Calculated properties

[PBEsol] monoclinic Y4C2Te [P2_1/m], neutral vacant Te site, supercell of 28 atoms: electronic DOS in a window of about ±0.4 eV centered on the Fermi energy = 0.607 states/eV per atom
[HSE06] trigonal HfMoGe [P31m], Sc substitutional on Hf, 1 of 9 replaced: electronic DOS in a window of about ±0.4 eV centered on the Fermi energy = 0.610 states/eV per atom
[PBEsol] triclinic CuWO4 [P-1], Bi substituting for Cu, 1 in 4 (remark: not the ground state; doubtful: two programs disagree under PBEsol): electronic DOS in a window of about ±0.4 eV centered on the Fermi energy = 0.168 states/eV per atom, spin polarization near the Fermi level = -76.54 %, net μ_spin per cell = 2 μ_B
[r2SCAN] orthorhombic BaMgAuSi2 [F222]: electronic DOS in a window of about ±0.4 eV centered on the Fermi energy = 0.279 states/eV per atom